{"compound": "KTlCdSe2", "space_group": "C2/m", "method": "r2SCAN+rVV10", "minimum Cd–Se interatomic distance [angstrom]": 2.66, "minimum Tl–Se interatomic distance [angstrom]": 3.02, "minimum K–Se interatomic distance [angstrom]": 3.28}
{"compound": "Ti13Ge3", "space_group": "No. 25", "method": "DFT (r2SCAN)", "closest Ti–Ti contact distance [angstrom]": 2.72, "minimum Ti–Ge interatomic distance [angstrom]": 2.73}
{"compound": "KEuFeH6", "space_group": "No. 216", "method": "DFT (r2SCAN)", "minimum Fe–H interatomic distance [angstrom]": 1.60, "minimum Eu–H interatomic distance [angstrom]": 2.65, "minimum K–H interatomic distance [angstrom]": 2.65}
{"compound": "Y2Pd3AgSn4", "space_group": "P-4m2", "method": "DFT (r2SCAN)", "minimum Pd–Sn interatomic distance [angstrom]": 2.57, "minimum Ag–Sn interatomic distance [angstrom]": 2.70, "minimum Y–Sn interatomic distance [angstrom]": 3.32}